Computed values

1. gaseous Mn(CF3)(CO)4, name: tetracarbonyl(trifluoromethyl)manganese: ωB97X-D3(BJ) minimum center–ligand bond length r(Mn–C) 1.808 Å, longest centre–ligand distance r_max(Mn–C) 1.974 Å, smallest angle between two Mn–C bonds at the same Mn atom 88 deg, ∠(C–Mn–C)_max 176 deg